Crystal, Space group, System, Method, Al solution energy E_sol [eV], Heat of solution of aluminum at its solubility limit [eV], Change in supercell volume due to one Al atom [Å3]
Ge64 Pt1, R-3m, aluminum dissolved at low concentration, r2SCAN, -0.30, 0.90, 1.4
HfTi5C5, C2/m, dilute Al solute, r2SCAN, 1.10, 1.78, -1.1